{"formula": "Cl6CoIrK", "sg": "C2, no. 5", "xc": "r²SCAN+U+rVV10", "E_form [eV per atom]": -1.15}
{"formula": "ordered Mg0.75Zn0.25Al3", "sg": "P4/mmm, no. 123", "xc": "DFT (r2SCAN)", "E_form [eV per atom]": 0.02}
{"formula": "Al4CoEu2Ge2", "sg": "I4/mmm, no. 139", "xc": "DFT (r2SCAN)", "E_form [eV per atom]": -0.59}
{"formula": "MnNi4Sb", "sg": "C2/m, no. 12", "xc": "DFT (r2SCAN)", "E_form [eV per atom]": -0.12}
{"formula": "CaFeSi3", "sg": "I4mm", "xc": "DFT (r2SCAN)", "E_form [eV per atom]": -0.24}
{"formula": "F4HgSr", "sg": "P4/mmm, no. 123", "xc": "DFT (r2SCAN)", "E_form [eV per atom]": -2.92}
{"formula": "MgRhIrIn", "sg": "F-43m", "xc": "DFT (r2SCAN)", "E_form [eV per atom]": -0.47}
{"formula": "AlMg2Pt2", "sg": "C2/c, no. 15", "xc": "DFT (r2SCAN)", "E_form [eV per atom]": -0.88}
{"formula": "HfTa2Mo", "sg": "Immm", "xc": "DFT (r2SCAN)", "E_form [eV per atom]": -0.06}
{"formula": "SrPdCu2Si", "sg": "Imm2", "xc": "DFT (r2SCAN)", "E_form [eV per atom]": -0.35}
{"formula": "Cl6Cu2K3", "sg": "Immm, no. 71", "xc": "r²SCAN+rVV10", "E_form [eV per atom]": -1.60}
{"formula": "CsRb2MnBr5", "sg": "I4/mcm", "xc": "r²SCAN+U+rVV10", "E_form [eV per atom]": -1.79}
{"formula": "Cl8H2RbV", "sg": "P-1, no. 2", "xc": "r²SCAN+rVV10", "E_form [eV per atom]": -1.25}
{"formula": "ClCu4NaO9P2", "sg": "P2_1/c, no. 14", "xc": "DFT (r2SCAN)", "E_form [eV per atom]": -1.61}
{"formula": "Ir4Zn3Zr2", "sg": "C2/m, no. 12", "xc": "DFT (r2SCAN)", "E_form [eV per atom]": -0.61}
{"formula": "O4PuRb4", "sg": "C2/m, no. 12", "xc": "r²SCAN+rVV10", "E_form [eV per atom]": -2.06}